In₄AlSb₄As [Imm2, no. 44]
functional: GGA-PBEsol
remark: without LO-TO splitting
highest zone-center phonon frequency: 302 cm⁻¹